Computed values

## the reaction CH2NH* → CH2N* + H* on Co/Si-terminated CoSi2(110)
rev-vdW-DF2 results
remark: this method missed its lab check
barrier height from the adsorbed reactant to the transition state: 1.29 eV
transition-state energy relative to the gas-phase reactant: -0.65 eV

## amorphous indium gallium zinc oxide with an atomic ratio of In:Ga:Zn = 5:1:3, O atom (bonded to 2 In and 2 Zn at 1.98 to 2.35 Å), defect-free, quenched sample 5
LAK on r²SCAN geometries results
remark: such values missed their lab check; a learned potential made the glass
¹⁷O C_Q: 2.64 MHz

## tungsten [Pm$\bar{3}$n], Ni diffusion by exchange with a vacancy, on W's site, paired with a vacancy of W
r²SCAN results
Bader charge on Ni at the saddle point: -0.50 e
magnetic moment of Ni at the transition state: 0 μB
relaxation volume at the saddle point: -11.2 Å³
minimum Ni-W distance at the transition state: 2.49 angstrom

## a shorted capacitor of wurtzite Al0.67Sc0.33N (0001) between Mo(110) electrodes, 8 cation planes thick, ordered alloy with zigzag chains of the rarer cation, bcc Mo strained to fit the film, abrupt single-domain model, polarized from bottom to top, with one N vacancy in the layer of cation plane 5 from the bottom, one per 83 Å², neutral cell, planes counted from the interface that the polarization points away from
r²SCAN+rVV10 results
remark: not checked against measurements
out-of-plane polar cation–anion displacement δ$_{z}$ in cation plane 1: 0.51 angstrom
out-of-plane polar cation–anion displacement δ$_{z}$ in cation plane 2: 0.48 angstrom
out-of-plane polar cation–anion displacement δ$_{z}$ in cation plane 3: 0.48 angstrom
out-of-plane polar cation–anion displacement δ$_{z}$ in cation plane 4: 0.48 angstrom
out-of-plane polar cation–anion displacement δ$_{z}$ in cation plane 5: 0.52 angstrom
out-of-plane polar cation–anion displacement δ$_{z}$ in cation plane 6: 0.55 angstrom

## H$_{3}$O⁺-assisted HF scission of the B–N bond in B(NH$_{2}$)$_{2}$–NHB(NH$_{2}$)$_{2}$ in water (boron nitride cluster model), 3 further explicit waters, etchant at 1 mol/L, its parts already together, associative path
PBE0-D3(BJ)/SMD//B3LYP-D4 results
remark: this method missed its lab check; in ωB97M-V/SMD it lies below a neighboring minimum, so is no barrier from that side
G(TS3, H transfer) − G(isolated reactants) at 25 °C: -63.9 kJ mol⁻¹
ΔG$_{TS4}$ relative to the sum of the isolated reactants (H transfer, T = 25 °C): -66.0 kJ mol⁻¹

## additional N atom in a-W$_{64}$B$_{20}$N$_{16}$, mean over cells, without zero-point energy
PBEsol on rescaled r²SCAN geometries results
remark: not checked against measurements; a site's energy may be too low, if the glass itself settled; a most stable site has a host atom moved to another place, and a lower one may have been missed; a cell of the glass isn't fully settled; a learned potential made the glass
solution energy E$_{sol}$ at the lowest-energy site (per atom, referenced to N$_{2}$ gas): -1.46 eV

## HfO2 [Pca21], Al on Hf's site next to interstitial H, charge -1, spin 1/2, about C1 symmetry, nucleus: Hf with 7 O at 2.04 to 2.26 Å, 3.22 Å from the atom with the most spin
HSE results
remark: this charge is never the stable one; the electron may be partly the host's own
Voronoi spin population of the atom: 0.218 electrons
s-projected spin magnetization within the atom's PAW sphere: 0.001 electrons
PAW-sphere p spin population of the atom: 0.004 electrons
d-projected spin magnetization within the atom's PAW sphere: 0.171 electrons

## Ga-Zn-O in the amorphous phase (Ga:Zn at. ratio 1:1), O atom (bonded to 2 Ga and 2 Zn; 3.05 Å from the defect) at an O vacancy holding two H (charge +2; as one H on metal and a hydroxyl; the missing O was bonded to 2 Ga and 1 Zn; nearest metals Ga at 1.9 Å, Ga at 1.9 Å, Ga at 3.5 Å, Zn at 3.8 Å and Ga at 3.8 Å)
LAK on r²SCAN geometries results
remark: such values missed their lab check; a learned potential made the glass; includes a lasting rearrangement of the glass; the sign means little, as η is near 1
¹⁷O C_Q: 2.58 MHz

## an antiparallel bilayer of CdI2-type ZnBr2 on HfSe2 sliding from AbC AcB to AbC BaC stacking, sites lettered from the bottom, anions in capitals, strained to a common lattice
DFT-LDA results
remark: not checked against measurements
maximum interlayer shear stress for sliding out of AbC AcB stacking: 349 MPa

## Ti-for-Si substitution in the near-interface region of SiO$_{2}$ on polar-oriented 4H-SiC, 1.3 Å into the amorphous SiO2 from interface 2, the C face, (000-1), of 4H-SiC against SiO2, at a site bonded to 1 C + 3 O
HSE results
remark: one site in one model; one charge is only metastable; this method missed its lab check
Fermi level above the 4H-SiC VBM at which charge states 0 and -1 have equal formation energy: 3.50 eV
energy of the 4H-SiC CBM above the 0/-1 transition level: -0.37 eV
0/-1 CTL referenced to the VBM of amorphous SiO$_{2}$: 5.80 eV
conduction band minimum of amorphous SiO$_{2}$ minus the (0/-1) charge transition level: 1.67 eV

## germanium, (V$_{\mathrm{Ge}}$–V$_{\mathrm{Ge}}$) defect complex, net spin 2 μB at charge -2 and 1 μB at charge -3
HSE results
remark: the spin is unsure; a lower electronic state was found; less sure for a partly filled level
configuration coordinate displacement ΔQ for the -2/-3 transition: 2.48 amu^½ Å
max. atomic displacement, -2/-3: 0.09 angstrom

## monoclinic ZrO2 [P21/c], C on O's site next to N on O's site, charge 0, spin 1/2, on the O site with 4 Zr at a mean 2.21 Å and the O site with 3 Zr at a mean 2.09 Å, about C1 symmetry, nucleus: Zr with 5 O at 2.05 to 2.20 Å, 1 N at 2.11 Å and 1 C at 2.17 Å, 2.11 Å from the atom with the most spin
PBEsol on HSE06 geometries results
remark: this charge is never the stable one; the isotropic part lacks core polarization
b(⁹¹Zr) (axial hf coupling, A∥ = a + 2b): 0.69 MHz

## Ir(C$_{2}$H$_{4}$)$_{2}$(acac)/purge/NH$_{3}$/purge cycle for thermal ALD of Ir on Ir(211), doses: 10 Pa for 2 s then 100 Pa for 10 s, with 5 s purges, acac: acetylacetonate
a mean-field microkinetic model on RPBE//rev-vdW-DF2 (worse than guessing on published processes) results
remark: this model missed its lab check; every site acts as a step edge in the model; the model has no sink for the precursor's carbon, so any that stays limits growth; no growth of Ir; that may be false, as this functional puts deposition too far uphill
net areal density of Ir atoms added per cycle at 200 °C: 0.018 atoms/nm²

## Pt(CH3)3Cp adsorbed on Si-terminated PtSi(011) (axes b < a < c) precovered with 17.7 Pt per nm², 1.58 nm² cell
RPBE//rev-vdW-DF2 results
remark: the same calculation in rev-vdW-DF2 missed its lab check on clean surfaces
formation energy (against Pt(CH3)3Cp(g)): -0.09 eV

## aluminum nitride, (Ge$_{\mathrm{Al}}$–Ge$_{\mathrm{Al}}$) defect complex, charge +1, spin 1/2, about Cs symmetry, nucleus: Ge with 4 N at 1.94 to 2.20 Å, part of the defect and with the most spin
HSE results
remark: this charge is never the stable one; the isotropic part lacks core polarization
principal HFCC A(⁷³Ge), smallest in magnitude: -769 MHz
intermediate-magnitude principal value of the ⁷³Ge hyperfine tensor: -771 MHz
⁷³Ge principal hyperfine coupling constant (largest in magnitude): -790 MHz

## diffusion of the pair of substitutional As and a vacancy on Si sites in bulk tetragonal MoSi2
GGA-PBEsol results
remark: the same calculation in r2SCAN missed its lab check
energy barrier for migration: 0.91 eV

## orthorhombic antipolar ZrO$_{2}$ (space group No. 61, Pbca) containing cerium on 12.5% of its cation sites, clamped to the polar phase's (001) plane at -2% biaxial strain, in its own lowest orientation, one quasi-random Zr28Ce4O64 cell
GGA-PBEsol results
remark: not checked against measurements
shortest lattice parameter of the pseudocubic cell: 5.000 angstrom
median of the three pseudocubic lattice parameters: 5.184 angstrom
longest pseudocubic axis: 5.295 angstrom

## magnesium oxide, B$_{\mathrm{Mg}}$ defect, net spin 0 μB at charge +1 and 1 μB at charge 0
HSE results
remark: such energies were too low in their lab check
E$_{abs}$ for electron photoemission to the conduction band from q = 0 (vertical): 2.84 eV
classical (Franck-Condon) emission energy for radiative hole capture at charge 0: 3.70 eV

## molybdenum mononitride [Pnma], Au diffusion by exchange with a vacancy, on Mo's site, paired with a vacancy of Mo, axes b < c < a, rich limits set by the pure elements or spontaneous vacancies, ignoring other compounds
r²SCAN results
remark: this method missed its lab check; the perfect host can distort, which makes this less sure; a structure wasn't relaxed in its final electronic state; diffusion in real samples may be far faster
Q with thermal equilibrium vacancies (Mo-rich limit): 3.10 eV
Q with thermal equilibrium vacancies (N-rich limit): 2.08 eV

## gaseous RhBr(CO)3, name: bromotricarbonylrhodium
G0W0@ωB97X-D3(BJ)//ωB97X-D3(BJ) results
remark: not checked against measurements
E$_{B}$ of occupied level 7 (numbered from the HOMO, degenerate levels grouped): 11.7 eV
E$_{B}$ of occupied level 8 (numbered from the HOMO, degenerate levels grouped): 15.4 eV
E$_{B}$ of occupied level 9 (numbered from the HOMO, degenerate levels grouped): 16.7 eV
E$_{B}$ of occupied level 10 (numbered from the HOMO, degenerate levels grouped): 17.2 eV
E$_{B}$ of occupied level 11 (numbered from the HOMO, degenerate levels grouped): 17.7 eV
E$_{B}$ of occupied level 12 (numbered from the HOMO, degenerate levels grouped): 19.9 eV

## cobalt [Fm$\bar{3}$m], Ar$_{\mathrm{i}}$ migration, ferromagnetic, at the highest saddle for diffusion in three dimensions, Ar next to 6 Co, host Co displaced off the lattice sites
RPBE results
remark: rough, from a coarse k-mesh
defect relaxation volume: 27.4 Å³

## InGaZnO$_{4}$ (amorphous, low density, 4.75 g/cm³), O atom (bonded to 1 Ga and 2 Zn; 2.88 Å from the defect) at an O vacancy holding two H (charge 0; as two H on metals; the missing O was bonded to 1 In and 3 Zn; nearest metals Zn at 1.8 Å, In at 1.9 Å, Zn at 2.0 Å, Zn at 3.2 Å and Zn at 3.2 Å)
r²SCAN results
remark: not checked against measurements; a learned potential made the glass; includes a lasting rearrangement of the glass; with the core hole its sign may differ
O 1s binding energy shift in the initial-state approximation, relative to the O mean in the pristine film: 0.37 eV
initial-state oxygen 1s core-electron binding energy minus that of the same atom without the defect: 0.50 eV

## amorphous In-Ga-Zn oxide (In:Ga:Zn = 3:2:1), O atom (bonded to 1 In, 1 Ga and 2 Zn; 3.59 Å from the defect) at an O vacancy (charge 0; the missing O was bonded to 1 In, 2 Ga and 1 Zn; nearest metals Ga at 1.8 Å, In at 1.8 Å, Zn at 2.5 Å, Ga at 2.5 Å and Ga at 3.5 Å)
LAK on r²SCAN geometries results
remark: such values missed their lab check; a learned potential made the glass; the sign means little, as η is near 1
¹⁷O C_Q: 1.74 MHz

## HZO [Pc], (N$_{\mathrm{O}}$–Sr$_{\mathrm{Hf}}$) defect complex, polar orthorhombic phase, Hf and Zr in alternate (001) planes, charge +2, spin 1/2, on the O site with 2 Hf and 1 Zr at a mean 2.11 Å, about C1 symmetry, nucleus: O with 1 N at 1.32 Å, 1 Hf at 2.17 Å, 1 Zr at 2.44 Å and 1 Sr at 2.49 Å, 1.32 Å from the atom with the most spin
r²SCAN on HSE06 geometries results
remark: in a test radical the isotropic part was over 25% off the all-electron value
isotropic ¹⁷O HFCC: -25.5 MHz
¹⁷O dipolar hyperfine coupling T (A∥ = a$_{iso}$ + 2T): -31.9 MHz